First-principles data

gaseous Si(OH)2(OEt)2, name: diethoxydihydroxysilane by G0W0@ωB97X-D3(BJ)//ωB97X-D3(BJ) (remark: not checked against measurements) -> ionization energy of occupied level 17, counted from the highest, degenerate levels grouped 20.8 eV, ionization energy of occupied level 18, counted from the highest, degenerate levels grouped 24.2 eV, ionization energy of occupied level 19, counted from the highest, degenerate levels grouped 31.1 eV, ionization energy of occupied level 20, counted from the highest, degenerate levels grouped 32.1 eV